FNO on the (101) face of low-cristobalite SiO2 bearing 4.9 single silanol groups per nm², coverage 0.61 per nm², intact | RPBE-D3//r²SCAN+rVV10 (remark: the same calculation in r2SCAN+rVV10 missed its lab check) | adsorption energy (negative if bound) -0.35 eV
MoF6 on chlorinated monoclinic HfO2(-111) with 2.3 singly coordinated (terminal) and 6.9 bridging Cl per nm², coverage 0.76 per nm², intact | RPA+rSE@PBEsol//r²SCAN+rVV10 (remark: not checked against measurements) | adsorption energy (negative if bound) -0.33 eV
Hf(OtBu)4 adsorbed on amorphous Al2O3 with 7.2 OH per nm², coverage 0.45 per nm², intact | rev-vdW-DF2//r²SCAN+rVV10 (remark: not checked against measurements; partly dissociated, with a bond stretched by over 18%; one small patch, and a learned potential made the glass; the surface is metastable, as it has a lower form; a bond of the surface opens) | adsorption energy (negative if bound) -1.65 eV
H2O on InP(100) (2×2) with P dimers each bearing a single H, coverage 0.72 per nm², intact | HSE06-D3//r²SCAN+rVV10 (remark: not checked against measurements) | adsorption energy (negative if bound) -0.39 eV
HfF4 adsorbed on Si(100)-(2×1), with one H on each dimer atom, coverage 0.85 per nm², intact | rev-vdW-DF2//r²SCAN+rVV10 (remark: not checked against measurements) | adsorption energy (negative if bound) -0.45 eV
WCl6 on a suspended single layer of MoS2, coverage 0.72 per nm², intact | ωB97M-V//r²SCAN+rVV10 (remark: not checked against measurements) | adsorption energy (negative if bound) -0.59 eV
EtCOOH adsorbed on bare NiSi(010), in the setting Pnma, whose b is the shortest axis, coverage 0.89 per nm², intact | vdW-DF2 (remark: not checked against measurements; the thin slab distorts; the surface is metastable, as it has a lower form; at best metastable, as a reacted form is lower in r2SCAN+rVV10; a bond of the surface opens) | adsorption energy (negative if bound) -1.13 eV
Hf(NEtMe)4 adsorbed on 4H-SiC(0001), with one H on each top Si atom, coverage 0.64 per nm², intact | HSE06-D3//r²SCAN+rVV10 (remark: not checked against measurements) | adsorption energy (negative if bound) -0.82 eV
N2O on clean Si0.5Ge0.5(100), p(2×2) reconstruction with asymmetric (buckled) dimers, coverage 0.82 per nm², intact | HSE06-D3//r²SCAN+rVV10 (remark: the same calculation in r2SCAN+rVV10 missed its lab check; one random arrangement of the alloy; at best metastable, as a reacted form is lower in r2SCAN+rVV10) | adsorption energy (negative if bound) -0.24 eV
GaCl3 adsorbate on a hydroxylated TiO2(001) anatase surface with a terminal OH coverage of 4.7 per nm², coverage 0.78 per nm², intact | rev-vdW-DF2//r²SCAN+rVV10 (remark: not checked against measurements; the real surface's reconstruction is left out; counts from the monomer, though the vapour can be largely dimers) | adsorption energy (negative if bound) -1.50 eV
PhSH adsorbed on bare Mo(110), coverage 0.89 per nm², intact | r²SCAN+rVV10 (remark: this method missed its lab check; at best metastable, as a reacted form is lower in r2SCAN+rVV10) | adsorption energy (negative if bound) -3.80 eV
AlMe3 adsorbed on hydroxylated hexagonal La2O3(0001), with 10.0 OH per nm², coverage 0.83 per nm², intact | RPA+rSE@PBEsol//r²SCAN+rVV10 (remark: not checked against measurements; one of several forms of this termination; counts from the monomer, though the vapour can be largely dimers; the surface is metastable, as it has a lower form; a bond of the surface opens) | adsorption energy (negative if bound) -2.27 eV
MoF6 adsorbed on a free sheet of graphene, coverage 0.77 per nm², intact | rev-vdW-DF2//r²SCAN+rVV10 (remark: not checked against measurements) | adsorption energy (negative if bound) -0.55 eV
Cl adatom on Al/Rh-terminated RhAl(110) | r²SCAN+rVV10//rev-vdW-DF2 (remark: the same calculation in rev-vdW-DF2 missed its lab check) | adsorption energy (negative if bound) -3.69 eV | formation energy (against HCl(g) and H2(g)) -1.42 eV
AlMe2Cl adsorbed on bare wurtzite ZnO(10-10), coverage 0.75 per nm², intact | RPBE-D3//r²SCAN+rVV10 (remark: not checked against measurements; counts from the monomer, though the vapour can be largely dimers; at best metastable, as a reacted form is lower in r2SCAN+rVV10) | adsorption energy (negative if bound) -2.67 eV
CH4 adsorbed on CH-precovered Rh(111) with 4.0 CH per nm², 1.01 nm² cell | rev-vdW-DF2 (remark: this method missed its lab check on clean surfaces) | adsorption energy (negative if bound) -0.17 eV | change in adsorption energy from the clean surface (positive if weaker) -0.03 eV